Simulation summary

Q: What does HSE06 give for Ag2CdGeSe4 in P-42m?
A: The theoretical band gap is 0.67 eV.

In experiments on Bi2Te3 (R-3m), the smallest direct gap is 0.18 eV.
Task: estimate the optB86b-vdW result for dibismuth tritelluride in P-31c.
Answer: theoretical least direct gap 0.62 eV